Compound; Symmetry; System; Functional; Result
GeCl4 (tetrachlorogermane); C2/c; -; r2SCAN+D3(BJ); computed direct band gap 4.709 eV
Cd3PbTe4; P-43m; -; HSE06; computed direct band gap 2.052 eV
CsNa2P; R-3m; cell parameters taken from CsNa2As; HSEsol; "computed direct band gap 0.806 eV; hole conductivity effective mass (directional harmonic mean) 0.391 mₑ"
ordered BCl1.5I1.5; P-6; at 1 GPa; mBEEF; computed direct band gap 3.227 eV
AlSiO3; P-31m; +2% [1-100] uniaxial strain; HSE06; "computed direct band gap 6.987 eV; hole conductivity effective mass (directional harmonic mean) 0.790 mₑ; strain energy 4.270 meV/atom; uniaxial stress σ (positive in tension) 6.302 GPa"
K5CuBi2; R-3m; -; sX-LDA; computed direct band gap 0.475 eV
GeHf5N8; F-43m; -; HSE06@PBE; computed direct band gap 1.872 eV
CuAlSiTe4; I-4; -3% biaxial strain in the (001) plane, other dimensions held; AK13; computed direct band gap 1.919 eV
C38H22; P21/c; at 1 GPa; HSE06+D3(BJ); "computed direct band gap 1.945 eV; hole conductivity effective mass (directional harmonic mean) 2.825 mₑ"
CdPb4S5; I4/mmm; on the lattice of CdPb4Se5; HSE06; "computed direct band gap 1.750 eV; hole conductivity effective mass (directional harmonic mean) 0.298 mₑ"
C5H12N2S; P21/c; at 2 GPa; GW (G0W0 from PBEsol); computed direct band gap 6.304 eV
AsAuF6; Fm-3m; on the lattice of SbAuF6; PBEsol; computed direct band gap 0.567 eV